Calculated properties

In2Ni2La (C2/m, No. 12), (40-1) facet, NSP calculation / r²SCAN / work function: 3.77 eV
Mo2Nb3Ta2 (R-3m, No. 166), (10-17) facet / r²SCAN / work function: 4.62 eV
CuCsSe2 (Pmmm, No. 47), (010) facet / r²SCAN / work function: 1.51 eV
Ag2SrLi2 (P4/mmm, No. 123), (110) facet / PBEsol / work function: 3.05 eV